Calculated properties

Within EAM (force field), Ni2Cu3Al3 (P-62m) is found to have an average volume per atom of 14.0 Å3/atom.

SrYAlGa3 (R3m) was studied in DFT (r2SCAN), where its density ρ equals 5.461 g/cm³, its average nearest-neighbor distance equals 2.932 Å, its lattice parameter a equals 5.677 Å, its c equals 13.49 Å, its average bond length from Al to its 6 closest atoms equals 2.782 Å and its average bond length from Ga to its 6 closest atoms equals 2.820 Å.

VCr3 (Immm) was studied in SevenNet-0 (machine-learned potential), where its average volume per atom equals 11.9 Å3/atom.

Within DFT (r2SCAN), Pb4CdS3Se2 (I4mm) is found to have a computed direct band gap of 0.889 eV.

Within DFT (r2SCAN), orthorhombic cesium lead bromide (-0.8% uniaxial strain along [010]) is found to have a distance from cesium to the furthest atom in its first coordination sphere of 3.938 Å and an average transverse strain of 0.301 %.

Within GW (G₀W₀@r²SCAN), AgHfVO5 (C2/c) is found to have a computed energy band gap of 4.08 eV.

ZrNbGa2Sb2 (P4mm) was studied in DFT (PBEsol), where its average volume per atom equals 19.9 Å3/atom.

Within r²SCAN+SOC, NbTi3Sb2P2 (P3m1) (+1.5% uniaxial strain along [0001]) is found to have a computed energy band gap of 0.00 eV.